Crystal & System & Theory & Remark & Initial-state In 1s core-level binding energy shift relative to the In average in the defect-free film [eV] & Initial-state In 1s core-level binding energy shift relative to the same atom in the defect-free structure [eV] \\
\hline
amorphous In-Zn oxide (In:Zn = 5:1) & In atom (bonded to 5 O; to 6 O without the defect; 2.52 Å from the defect) at an O vacancy (charge +2; the missing O was bonded to 3 In and 1 Zn; nearest metals Zn at 2.1 Å, In at 2.4 Å, In at 2.5 Å, In at 2.6 Å and In at 3.1 Å) & r²SCAN & not checked against measurements; a learned potential made the glass; without the cell's charged background, about 0.2 eV higher per unit of positive charge; with the core hole its sign may differ & 0.00 & 0.36 \\